DFT results

bare rutile SnO2(110), ordered monolayer of the amine C12H27N (R-NH2 → RNH2*, R = dodecyl), 2.33 molecules per nm², 1 per cell; r2SCAN+rVV10 on rev-vdW-DF2 geometries (remark: this kind of calculation missed its lab check; sensitive to the slab's thickness; such changes were mostly too negative); change in work function on coating (the step in the vacuum level, with no band bending): -2.28 eV
clean Ir(111), ordered monolayer of the thiol C2H6S (R-SH → RS* + ½ H2, R = ethyl), coverage 5.24 molecules nm⁻², 1 per surface cell; r2SCAN+rVV10 on rev-vdW-DF2 geometries (remark: this kind of calculation missed its lab check; such changes were mostly too negative); change in work function on coating: -2.26 eV